DFT results

ordinary Ge–Ge bond in the vicinity of the Ge(001)/GeO2 interface, 0.8 Å into the Ge from interface 2, at a site bonded to 3 Ge + 1 O / HSE06 hybrid DFT (remark: one site in one model; shallow levels aren't counted) / Fermi-level-independent charge state within the band gap of Ge: 0.00 e
an O vacancy near the interface of HfO2 on Ge(001), 2.4 Å into the amorphous HfO2 from interface 1, the upper (001) face of Ge against HfO2, at a site bonded to 3 Hf / HISS (remark: one site in one model; shallow levels aren't counted; a lower structure may be missing) / Fermi-level-independent charge state within the band gap of Ge: 2 e
H interstitial near the Al2O3–Ge(001) interface, 2.2 Å into the Ge from interface 2, the lower (001) face of Ge against Al2O3, bonded to 1 O at charge +1, bonded to 1 Ge at charge -1 / r2SCAN meta-GGA (remark: one site in one model; shallow levels aren't counted; its depth differs with its charge) / Fermi-level-independent charge state within the band gap of Ge: 1 e
Si vacancy near the Si(001)/pseudomorphic Ge interface, 7.5 Å into the Si from interface 1, at a site bonded to 4 Si / r2SCAN meta-GGA (remark: one site in one model; shallow levels aren't counted) / Fermi-level-independent charge state within the band gap of Ge: -2 e
Ge dangling bond with three Ge back-bonds in the presence of added OH, near the SiO2/Ge(001) interface, 1.0 Å into the Ge from interface 2 / r2SCAN meta-GGA (remark: one site in one model; shallow levels aren't counted; a lower structure may be missing; its depth differs with its charge) / Fermi-level-independent charge state within the band gap of Ge: 0.00 e